Computed values

With LDA, we obtain for the aluminum gallium nitride AlGa₃N₄ (No. 121) an average volume per atom of 10.9 Å³/atom.